First-principles data

compound; symmetry; system; method; remark; result
MoP2 (molybdenum diphosphide); Cmc2_1; silver dopant on a molybdenum site, dopant: Ag, 25%; v2-sregTM; -; electronic density of states near the Fermi level (within about 0.4 eV) 0.321 states/eV per atom
BaCaCdAs2; Cmc21; -; LDA; -; computed electronic band gap 0.61 eV
TiNi8; I4/mmm; (100) surface, 3.7 Å film; MEAM (force field); -; surface formation energy 2.32 J/m2
Y3Ag2Si4; C2/m; -; PBEsol; -; Debye temperature (elastic) 397.5 K
CrMnRu2; C2/m; -; LDA; -; net spin moment 1.13 μB/atom
rock salt indium monoarsenide; Fm-3m; molybdenum dopant on an indium site, substituted fraction x = 1/16; HSE06; doubtful; electronic density of states near the Fermi level (within about 0.4 eV) 0.346 states/eV per atom
Pt2Se3; C2/m; -; r²SCAN+D3(BJ); -; electronic density of states near the Fermi level (within about 0.4 eV) 0.269 states/eV per atom
Ba4Bi2O; P2_1/m; neutral missing bismuth atom (8-fold site), 28-atom simulation cell, with respect to the elemental phases; PBEsol; -; formation enthalpy 3.02 eV